Calculated properties

formula & symmetry & method & computed Eg^dir [eV] & harmonic mean of the directional hole effective masses [m0] \\
\hline
LuSF & #166 & DFT-HSE06 & 4.318 & 0.535 \\